crystal, space group, system, lab value, theory, remark, result
carbon, "Fd-3m, no. 227", B_C, "C (diamond, Fd-3m): defect level above the valence band 0.3685 eV (for B, acceptor), defect level above the valence band 0.37 eV (for B, acceptor, type IIb)", r²SCAN with HSE06 band edges, may be too deep; the host's gap may be too narrow; only probably shallow; this method missed its lab check, acceptor ionization energy (-1/0) 0.28 eV; transition level ε(-1/0) measured down from the CBM 5.02 eV
2H-WSe2, P63/mmc, interstitial Cu, -, DD-RSH-CAM, a lower state may be missing; a less sure level; may be too deep; less sure for a partly filled d or f shell; this method missed its lab check, transition level ε(0/+1) measured from the VBM 1.30 eV; donor ionization energy (0/+1) 0.21 eV
an adatom of Se on free-standing monolayer InSe, -, -, -, r²SCAN+rVV10+SOC, the same atoms are lower as another defect; such values missed their lab check, transition level ε(+1/+2) measured from the VBM -0.85 eV; transition level ε(+1/+2) measured down from the CBM 2.89 eV; defect level ε(+2/+1) with respect to the vacuum level -7.09 eV; transition level ε(0/+1) measured from the VBM -0.01 eV; donor ionization energy (0/+1) 2.06 eV; defect level ε(+1/0) with respect to the vacuum level -6.25 eV
alpha-alumina, "R-3c, no. 167", "Ga_Al, M_tot = 1 μ_B at q = -1, M_tot = 0 μ_B at q = -2", -, DD-r²SCAN, one charge is never the lowest (negative U), transition level ε(-2/-1) measured from the VBM 8.43 eV; transition level ε(-2/-1) measured down from the CBM 1.72 eV
hafnon (hafnium silicate), -, B_O, -, r²SCAN with HSE06 band edges, the host's gap may be too narrow, transition level ε(-3/-2) measured from the VBM 5.70 eV; transition level ε(-3/-2) measured down from the CBM 1.54 eV
YAl3N4, Cm, "Co on Al's site, an ordered alloy, on the 2a site with 4 N neighbours at a mean 1.96 Å", -, HSE, less sure for a partly filled d or f shell; the host's gap may be too narrow; this method missed its lab check, acceptor ionization energy (-1/0) 1.31 eV; transition level ε(-1/0) measured down from the CBM 2.43 eV
free-standing 2H-MoS2 monolayer with C replacing one S atom and a neighbouring S atom missing from the same plane, -, -, -, r²SCAN+rVV10+SOC, such values missed their lab check, transition level ε(0/+1) measured from the VBM -0.24 eV; donor ionization energy (0/+1) 1.97 eV; defect level ε(+1/0) with respect to the vacuum level -6.37 eV; acceptor ionization energy (-1/0) 1.07 eV; transition level ε(-1/0) measured down from the CBM 0.66 eV; defect level ε(0/-1) with respect to the vacuum level -5.05 eV
substitutional defect Si_S in an unsupported 1T-HfS2 sheet one monolayer thick, -, -, -, dielectric-dependent range-separated hybrid r²SCAN, such values missed their lab check, transition level ε(0/+2) measured from the VBM 1.91 eV; transition level ε(0/+2) measured down from the CBM 1.14 eV; defect level ε(+2/0) with respect to the vacuum level -5.58 eV
monoclinic ZrO2, P21/c, "S on O's site, on the 4e site with 3 Zr + 1 O neighbours at a mean 2.21 Å", -, G₀W₀@r²SCAN + r²SCAN relaxation energies, the host's gap may be too narrow; the carriers probably lie mostly on the host's atoms; not converged with the cell's size; not checked against measurements, transition level ε(0/+2) measured from the VBM 2.09 eV
Ti_ads on free-standing monolayer puckered SnS, -, -, -, dielectric-dependent range-separated hybrid r²SCAN, the defect holds the carrier little better than the perfect sheet does; the same atoms are lower as another defect; an unsure charge correction; such values missed their lab check, transition level ε(-2/-1) measured from the VBM 2.83 eV; transition level ε(-2/-1) measured down from the CBM 0.25 eV; defect level ε(-1/-2) with respect to the vacuum level -2.84 eV
monoclinic hafnium oxide, -, "Li_Hf, M_tot = 1 μ_B at q = -2, M_tot = 0 μ_B at q = -3", -, r²SCAN, one charge is never the lowest (negative U); this method missed its lab check, transition level ε(-3/-2) measured from the VBM 0.68 eV; transition level ε(-3/-2) measured down from the CBM 3.90 eV
3C-silicon carbide, -, "F_C, lowest-energy configuration for each charge state", -, DD-r²SCAN, not checked against measurements, transition level ε(+1/+2) measured from the VBM 1.28 eV; pressure coefficient of the (+2/+1) charge transition level with respect to the valence band edge -5 meV/GPa; pressure coefficient of E_C − ε(+2/+1) 3 meV/GPa